Calculated properties

crystal	space group	case	method	result
hexagonal CaZnGa	#194	-	GGA-PBEsol	basal-plane resistivity scaling figure of merit (ρ0λ) 19.27 10⁻¹⁶ Ω m²; out-of-plane (c-axis) ρλ product 7.941 10⁻¹⁶ Ω m²; Poisson's ratio νH in the Hill approximation 0.185; longitudinal acoustic velocity (polycrystalline average) 4.710 km/s; S-wave velocity of the polycrystalline material 2.927 km/s; Debye temperature ΘD from the average sound velocity 351.0 K
tetragonal Y2NiAuC	#123	using the Y2NiCuC cell parameters	r²SCAN	basal-plane resistivity scaling figure of merit (ρ0λ) 15.96 10⁻¹⁶ Ω m²; out-of-plane (c-axis) ρλ product 7.490 10⁻¹⁶ Ω m²
tetragonal SrRhSi3	#107	-	GGA-PBEsol	basal-plane resistivity scaling figure of merit (ρ0λ) 17.67 10⁻¹⁶ Ω m²; out-of-plane (c-axis) ρλ product 14.16 10⁻¹⁶ Ω m²; Poisson's ratio νH in the Hill approximation 0.291; longitudinal acoustic velocity (polycrystalline average) 5.861 km/s; S-wave velocity of the polycrystalline material 3.183 km/s; Debye temperature ΘD from the average sound velocity 405.3 K
tetragonal MgLa2Al	#123	-	GGA-PBEsol	basal-plane resistivity scaling figure of merit (ρ0λ) 16.44 10⁻¹⁶ Ω m²; out-of-plane (c-axis) ρλ product 15.79 10⁻¹⁶ Ω m²
Mg2LaAs2	P-3m1	-	GGA-PBEsol	basal-plane resistivity scaling figure of merit (ρ0λ) 15.91 10⁻¹⁶ Ω m²; out-of-plane (c-axis) ρλ product 258.9 10⁻¹⁶ Ω m²; Poisson's ratio νH in the Hill approximation 0.253; longitudinal acoustic velocity (polycrystalline average) 4.975 km/s; S-wave velocity of the polycrystalline material 2.860 km/s; Debye temperature ΘD from the average sound velocity 329.8 K
tetragonal PtZn3	#139	-	GGA-PBEsol	basal-plane resistivity scaling figure of merit (ρ0λ) 9.930 10⁻¹⁶ Ω m²; out-of-plane (c-axis) ρλ product 17.10 10⁻¹⁶ Ω m²
L11 PdAg	#166	-	GGA-PBEsol	basal-plane resistivity scaling figure of merit (ρ0λ) 7.580 10⁻¹⁶ Ω m²; out-of-plane (c-axis) ρλ product 13.32 10⁻¹⁶ Ω m²
Sr2IrGa	R3m	-	GGA-PBEsol	basal-plane resistivity scaling figure of merit (ρ0λ) 21.11 10⁻¹⁶ Ω m²; out-of-plane (c-axis) ρλ product 22.37 10⁻¹⁶ Ω m²; Poisson's ratio νH in the Hill approximation 0.356; longitudinal acoustic velocity (polycrystalline average) 2.660 km/s; S-wave velocity of the polycrystalline material 1.257 km/s; Debye temperature ΘD from the average sound velocity 132.9 K
MgIrCu2	P4/mmm	-	r²SCAN	basal-plane resistivity scaling figure of merit (ρ0λ) 8.883 10⁻¹⁶ Ω m²; out-of-plane (c-axis) ρλ product 7.957 10⁻¹⁶ Ω m²
tetragonal Sr3In	#123	-	vdW-DF2	basal-plane resistivity scaling figure of merit (ρ0λ) 21.57 10⁻¹⁶ Ω m²; out-of-plane (c-axis) ρλ product 26.26 10⁻¹⁶ Ω m²
tetragonal Nb2W2CN	#119	-	GGA-PBEsol	basal-plane resistivity scaling figure of merit (ρ0λ) 11.05 10⁻¹⁶ Ω m²; out-of-plane (c-axis) ρλ product 13.88 10⁻¹⁶ Ω m²; Poisson's ratio νH in the Hill approximation 0.265; longitudinal acoustic velocity (polycrystalline average) 6.428 km/s; S-wave velocity of the polycrystalline material 3.634 km/s; Debye temperature ΘD from the average sound velocity 517.5 K
trigonal CoAuSn2	#164	-	r²SCAN	basal-plane resistivity scaling figure of merit (ρ0λ) 7.943 10⁻¹⁶ Ω m²; out-of-plane (c-axis) ρλ product 25.62 10⁻¹⁶ Ω m²
hexagonal Ru3Ir	#187	-	GGA-PBEsol	basal-plane resistivity scaling figure of merit (ρ0λ) 5.032 10⁻¹⁶ Ω m²; out-of-plane (c-axis) ρλ product 5.707 10⁻¹⁶ Ω m²; total energy with respect to the P63/mmc structure 24.71 meV per atom
tetragonal ScPd2Cu	#123	-	BEEF-vdW	basal-plane resistivity scaling figure of merit (ρ0λ) 37.62 10⁻¹⁶ Ω m²; out-of-plane (c-axis) ρλ product 19.30 10⁻¹⁶ Ω m²
tetragonal HfGaSe	#129	-	GGA-PBEsol	basal-plane resistivity scaling figure of merit (ρ0λ) 11.58 10⁻¹⁶ Ω m²; out-of-plane (c-axis) ρλ product 39.84 10⁻¹⁶ Ω m²; Poisson's ratio νH in the Hill approximation 0.306
HfTaCu	I4mm	-	GGA-PBEsol	basal-plane resistivity scaling figure of merit (ρ0λ) 7.356 10⁻¹⁶ Ω m²; out-of-plane (c-axis) ρλ product 10.35 10⁻¹⁶ Ω m²
tetragonal NbZn2Ag	#123	-	r²SCAN	basal-plane resistivity scaling figure of merit (ρ0λ) 11.14 10⁻¹⁶ Ω m²; out-of-plane (c-axis) ρλ product 17.98 10⁻¹⁶ Ω m²
tetragonal RuB	#109	-	r²SCAN	basal-plane resistivity scaling figure of merit (ρ0λ) 9.754 10⁻¹⁶ Ω m²; out-of-plane (c-axis) ρλ product 10.18 10⁻¹⁶ Ω m²
Rh2PtIn	I4/mmm	-	GGA-PBEsol	basal-plane resistivity scaling figure of merit (ρ0λ) 8.514 10⁻¹⁶ Ω m²; out-of-plane (c-axis) ρλ product 13.00 10⁻¹⁶ Ω m²; Poisson's ratio νH in the Hill approximation 0.336; longitudinal acoustic velocity (polycrystalline average) 4.867 km/s; S-wave velocity of the polycrystalline material 2.417 km/s; Debye temperature ΘD from the average sound velocity 325.8 K
EuGe2-type BaSi2	-	-	GGA-PBEsol	basal-plane resistivity scaling figure of merit (ρ0λ) 18.51 10⁻¹⁶ Ω m²; out-of-plane (c-axis) ρλ product 25.22 10⁻¹⁶ Ω m²
rock-salt ZrN	Fm-3m	-1.5% uniaxial strain along [111]	r²SCAN	basal-plane resistivity scaling figure of merit (ρ0λ) 6.694 10⁻¹⁶ Ω m²; out-of-plane (c-axis) ρλ product 6.879 10⁻¹⁶ Ω m²; energy difference ΔE with respect to the unstrained lattice 2.959 meV per atom; longitudinal stress in uniaxial tension (+) or compression (−) -5.122 GPa
hexagonal MgHfZn4	#191	-	GGA-PBEsol	basal-plane resistivity scaling figure of merit (ρ0λ) 13.62 10⁻¹⁶ Ω m²; out-of-plane (c-axis) ρλ product 12.51 10⁻¹⁶ Ω m²; Poisson's ratio νH in the Hill approximation 0.240; longitudinal acoustic velocity (polycrystalline average) 4.393 km/s; S-wave velocity of the polycrystalline material 2.570 km/s; Debye temperature ΘD from the average sound velocity 334.9 K
LaYGa2Si2	P-3m1	-	GGA-PBEsol	basal-plane resistivity scaling figure of merit (ρ0λ) 30.03 10⁻¹⁶ Ω m²; out-of-plane (c-axis) ρλ product 45.40 10⁻¹⁶ Ω m²; Poisson's ratio νH in the Hill approximation 0.216; longitudinal acoustic velocity (polycrystalline average) 5.277 km/s; S-wave velocity of the polycrystalline material 3.176 km/s; Debye temperature ΘD from the average sound velocity 382.5 K
NiAs-type ScTe	-	-	GGA-PBEsol	basal-plane resistivity scaling figure of merit (ρ0λ) 21.96 10⁻¹⁶ Ω m²; out-of-plane (c-axis) ρλ product 12.48 10⁻¹⁶ Ω m²